DFT results

DFT (r2SCAN) predicts that the (110) surface of cubic YbNi4Au in F-43m (outermost layer half a layer of Ni, subsurface YbNi2Au) has a surface energy γ of 1.80 J/m^2.
r2SCAN with HSE06 band edges predicts that the hydrogen interstitial (H_i) in rhombohedral K3(CO3)F in R-3c has a (1-/1+) transition level above the valence band of 3.27 eV and a (1-/1+) transition level below the conduction band of 2.61 eV.